Simulation summary

KCu2InCl6 (R-3) / DFT-HSE06 / calculated least direct gap: 2.95 eV / calculated band gap with spin-orbit coupling: 2.85 eV